an O vacancy near the interface of orthorhombic HfO2(100) on amorphous SiO2 (0.4 Å into the orthorhombic HfO2 from interface 2, at a site bonded to 2 Hf) was studied in TASK (remark: one site in one model; the same calculation in HSE06 missed its lab check), where its trap energy above the o-HfO₂ valence band maximum, +2/0 transition equals 4.19 eV and its trap energy above the o-HfO₂ valence band maximum, 0/-2 transition equals 4.97 eV.